DFT results

Calculations on the reaction of NbF5 with N2H4 to form Nb(NH2NH)F4 and HF in the gas phase with CCSD(T)//ωB97X-D3(BJ) (remark: the same calculation in ωB97M-V missed its lab check on activation energies; the saddle lies below the separated products; its basis overbinds saddles with such heavy atoms, so the barrier is probably too low) yield a H(TS) − H(separated reactants) at 298 K on the singlet (S = 0) surface of 7.3 kJ/mol.
Calculations on an ordered monolayer of the phosphonic acid C2H7O3P (R-PO(OH)2 → RPO3H* + ½ H2, R = ethyl) on bare Cu(111) surface (5.21 molecules per nm², 2 per cell) with rev-vdW-DF2 yield an average number of molecule–surface bonds of 3 per molecule and a mean d(O_mol–Cu_surf) of 2.15 angstrom.